First-principles data

When layered hexagonal (held flat) AlN with B on 4.17% of the cation sites (clamped to the wurtzite phase's (0001) plane at -2% biaxial strain, one quasi-random Al46B2N48 cell) is calculated with LDA (remark: not checked against measurements), the unit-cell parameter a is 3.006 Å and the unit-cell parameter c is 4.570 Å.

We ran PBEsol on La-substituted CaTiO3 perovskite (2 La replacing Ca, 1 Ca vacancy, 8-f.u. cell) (lowest arrangement found, stress-free, space group Pmm2, pseudocubic axes a ≤ b ≤ c) (remark: not checked against measurements) and found that its cell parameter a is 3.810 Å, its lattice constant b is 3.820 Å, its c-axis length is 3.874 Å and its V per formula unit is 56.38 Å^3.

We ran r2SCAN+rVV10 on rs-MgO ((111) film clamped to the lattice of VN, space group R-3m, pseudocubic axes a ≤ b ≤ c) (remark: not checked against measurements) and found that its cell parameter a is 4.137 Å, its lattice constant b is 4.137 Å, its c-axis length is 4.137 Å, its V per formula unit is 17.69 Å^3 and its max. cell-angle deviation from 90° is 1.1 deg.

We ran r2SCAN on C14 Laves phase ZrRu2 and found that its a-axis lattice constant is 5.142 Å and its c-axis length is 8.571 Å. Experiment gives it a = 5.14, c = 8.51 Å (C14).

We ran r2SCAN+rVV10 on a (001) superlattice of rutile TiO2 and GeO2 (1 and 1 cation planes in turn, stress-free, space group Cmmm, the ideal rutile cell's axes a ≤ b) (remark: not checked against measurements) and found that its cell parameter a is 4.517 Å, its lattice constant b is 4.517 Å, its c-axis length is 2.895 Å, its V per formula unit is 29.53 Å^3 and its max. cell-angle deviation from 90° is 0.3 deg.

We ran LDA on polar orthorhombic (Pca21) Hf0.5Zr0.5O2 with Ba on 9.38% of the cation sites and compensating vacancies on 4.69% of the O sites (stress-free, one quasi-random Zr15Hf14Ba3O61 cell) (remark: not checked against measurements; a more distorted form of the stress-free polar phase is lower) and found that its unit-cell parameter a is 5.238 Å, its b is 5.026 Å and its unit-cell parameter c is 5.124 Å.

We ran LDA on zinc blende AlN co-doped with 16.7% Zn and 8.33% Ta on the cation sites (relaxed lattice parameters and positions (zero stress), one Al36Zn8Ta4N48 SQS, no configurational averaging) (remark: not checked against measurements) and found that its unit-cell parameter a is 4.412 Å.

We ran LDA on wz-Ga0.75Sc0.25N containing compensating V_cation (2.08% of cation sites) and V_N (2.08% of N sites) (relaxed lattice parameters and positions (zero stress), one Ga35Sc12N47 SQS, no configurational averaging) and found that its unit-cell parameter a is 3.243 Å and its unit-cell parameter c is 5.165 Å.